DFT results

YRh4GaSn2 (No. 166)
functional: r2SCAN meta-GGA
interband ε2 (3 eV): 12
interband ε2 (5 eV): 7.9